{"formula": "BaNiF4 (barium nickel fluoride)", "sg": "Cmc21", "xc": "r2SCAN+U", "enthalpy of formation [eV atom⁻¹]": -3.3}
{"formula": "In4RuBa", "sg": "Pmma", "xc": "r²SCAN", "average interband dielectric loss factor ε″ over the 800–2500 nm band": 24}